Simulation summary

| Compound | Symmetry | Case | Method | Remark | Result |
|---|---|---|---|---|---|
| wurtzite-stannite Cu$_2$ZnSiSe$_4$ | - | - | r2SCAN meta-GGA | - | Frohlich parameter (hole) 0.46; Fröhlich α for electrons 0.21 |
| BaAsS2 | P21/c | holes | r²SCAN with spin–orbit coupling | - | peak thermoelectric power factor per relaxation time at room temperature 16 ×10¹⁰ W/(m K² s); peak thermoelectric power factor per relaxation time at 600 K 24 ×10¹⁰ W/(m K² s); peak thermoelectric power factor per relaxation time at 900 K 26 ×10¹⁰ W/(m K² s) |
| CsPb(CO3)F | P-6m2 | - | r2SCAN meta-GGA | - | nearest-neighbour C–O distance 1.29 angstrom; nearest-neighbour Pb–F distance 2.49 angstrom; nearest-neighbour Cs–O distance 3.10 angstrom |
| BaGd$_2$NiO$_5$ | Immm | T = 300 K | r²SCAN+U | - | third-order force as a percentage of the second-order force for classical thermal displacements 15; % of heat-carrying phonon scattering from 4ph processes 14; Wigner coherence term as a percentage of total κ$_L$ 14 |
| kusachiite (Bi$_2$CuO$_4$) | - | O 1s core level | HSE06 hybrid DFT | - | VBM-referenced binding energy (BE) 527.23 eV |
| Ca5Te4Se | Immm | at 600 K | r²SCAN+rVV10 | - | third-order force as a percentage of the second-order force for classical thermal displacements 29; % of heat-carrying phonon scattering from 4ph processes 16; Wigner coherence term as a percentage of total κ$_L$ 8 |
| Mg3[BPO4(OH)3]2·6H2O | P-1 | electrons | r²SCAN with spin–orbit coupling | - | peak thermoelectric power factor per relaxation time at room temperature 3.0 ×10¹⁰ W/(m K² s); peak thermoelectric power factor per relaxation time at 600 K 8.3 ×10¹⁰ W/(m K² s); peak thermoelectric power factor per relaxation time at 900 K 14 ×10¹⁰ W/(m K² s) |
| Mg3Zr2TiN6 | C2/m | - | r2SCAN meta-GGA | has imaginary modes | electronic contribution to the dielectric constant 8.45; index of refraction 2.91; birefringence δ 0.541; electronic zero-frequency reflectivity R(0) 0.238; high-frequency polarizability α$_∞$ 22.3 Å³ per formula unit; wavenumber of the highest-lying longitudinal polar phonon 705 cm^-1 |
| Sr$_3$SbBO$_3$ | P6$_3$/mmc | T = 600 K | r2SCAN meta-GGA | - | lattice thermal conductivity 1.5 W/(m·K); isotopically pure lattice thermal conductivity 1.5 W/(m·K); lattice thermal conductivity at a crystallite size of 100 nm 1.3 W/(m·K); phonon thermal diffusivity D$_{ph}$ 0.83 mm²/s; constant-volume heat capacity 1.79 MJ/(m³ K); heat-capacity-weighted anharmonic linewidth (% of frequency) 5.0 |
| RbSb$_2$ | C2/m | holes | HSE06 with spin–orbit coupling | - | absolute Seebeck coefficient S(T = 300 K) at doping level N = 1e+18 cm⁻³ 442 uV/K; absolute Seebeck coefficient S(T = 300 K) at doping level N = 1e+19 cm⁻³ 249 uV/K; absolute Seebeck coefficient S(T = 300 K) at doping level N = 1e+20 cm⁻³ 91 uV/K; absolute Seebeck coefficient S(T = 300 K) at doping level N = 1e+21 cm⁻³ 24 uV/K |
| GaTaO$_4$ | Cmmm | T = 600 K | r2SCAN meta-GGA | - | median group velocity of heat-carrying phonons along the direction of highest thermal conductivity 3.4 km/s; median heat-carrier lifetime in the most thermally conductive direction 1.8 ps |
| Sr$_3$La$_4$O$_9$ | R3 | - | r2SCAN meta-GGA | - | electron–LO-phonon coupling constant α$_e$ 3.37; E$_b$ (electron polaron) 165 meV; polaron mass for electrons 1.3 m_e; average energy of the polar longitudinal-optic modes 47 meV |
| post-titanite CaGe$_2$O$_5$ | - | holes | r²SCAN with spin–orbit coupling | The holes are so heavy that they may hop rather than move in bands, which the calculation assumes | absolute Seebeck coefficient S(T = 900 K) at doping level N = 1e+18 cm⁻³ 895 uV/K; absolute Seebeck coefficient S(T = 900 K) at doping level N = 1e+19 cm⁻³ 697 uV/K; absolute Seebeck coefficient S(T = 900 K) at doping level N = 1e+20 cm⁻³ 498 uV/K; absolute Seebeck coefficient S(T = 900 K) at doping level N = 1e+21 cm⁻³ 300 uV/K |
| SrSi7P10 | P1 | holes | HSE06 with spin–orbit coupling | - | absolute Seebeck coefficient S(T = 600 K) at doping level N = 1e+18 cm⁻³ 663 uV/K; absolute Seebeck coefficient S(T = 600 K) at doping level N = 1e+19 cm⁻³ 465 uV/K; absolute Seebeck coefficient S(T = 600 K) at doping level N = 1e+20 cm⁻³ 268 uV/K; absolute Seebeck coefficient S(T = 600 K) at doping level N = 1e+21 cm⁻³ 82 uV/K |
| RuSbS | P21/c | electrons | HSE06 with spin–orbit coupling | - | absolute Seebeck coefficient S(T = 300 K) at doping level N = 1e+18 cm⁻³ -605 uV/K; absolute Seebeck coefficient S(T = 300 K) at doping level N = 1e+19 cm⁻³ -408 uV/K; absolute Seebeck coefficient S(T = 300 K) at doping level N = 1e+20 cm⁻³ -225 uV/K; absolute Seebeck coefficient S(T = 300 K) at doping level N = 1e+21 cm⁻³ -118 uV/K |
| Ba6TeS5 | C2/m | at 300 K | r²SCAN+rVV10 | - | a-axis lattice thermal conductivity 3.2 W/(m·K); κ$_L$ along b 2.9 W/(m·K); lattice thermal conductivity κ$_l$ in the c direction 3.3 W/(m·K) |